a free-standing (101) film of 6 cation layers cut from rutile (P42/mnm) TiO2, 2×1 cell, with 1 × (O replaced by 2 Cl) on each face per 50 Å² cell / r2SCAN+rVV10 (remark: not checked against measurements) / mean bond length in cation layer 1 (counted from the surface, mean of both faces) 1.919 Å / mean bond length in cation layer 2 (counted from the surface, mean of both faces) 1.940 Å / mean bond length in cation layer 3 (counted from the surface, mean of both faces) 1.948 Å
isolated slab with 8 metal-atom layers built from bulk ferroelectric Pca21 Hf0.5Zr0.5O2 in the (011) orientation, polar axis c, Hf and Zr in alternate planes, with 1 × (O added as a peroxide) on each face per 37 Å² cell, faces named by its polarization as cut / r2SCAN+rVV10 (remark: not checked against measurements; the film left that phase as it relaxed, and what it became depends on the search) / mean bond length in cation layer 1 (counted from the polarization's positive face) 2.086 Å / mean bond length in cation layer 2 (counted from the polarization's positive face) 2.160 Å / mean bond length in cation layer 3 (counted from the polarization's positive face) 2.112 Å / mean bond length in cation layer 4 (counted from the polarization's positive face) 2.124 Å / mean bond length in cation layer 5 (counted from the polarization's positive face) 2.124 Å / mean bond length in cation layer 6 (counted from the polarization's positive face) 2.112 Å
a free-standing (110) film of 10 cation layers cut from rock salt (Fm-3m) AlN, 2×2 cell, with 5 H2O taken up on each face per 46 Å² cell / r2SCAN+rVV10 (remark: not checked against measurements) / mean bond length in cation layer 1 (counted from the surface, mean of both faces) 1.975 Å / mean bond length in cation layer 2 (counted from the surface, mean of both faces) 1.975 Å / mean bond length in cation layer 3 (counted from the surface, mean of both faces) 2.018 Å / mean bond length in cation layer 4 (counted from the surface, mean of both faces) 2.014 Å / mean bond length in cation layer 5 (counted from the surface, mean of both faces) 2.015 Å